First-principles data

MnPtAl [P63/mmc] / PBEsol / DOS within ~0.2 eV of E<sub>F</sub> 0.566 states/eV per atom / spin polarization near E<sub>F</sub> -36.65 % / highest spin magnetic moment among all atomic sites 3.179 μB
cubic Zr2C [Fd-3m], (001) surface, 9.3 Å film / LDA / DOS within ~0.2 eV of E<sub>F</sub> 0.602 states/eV per atom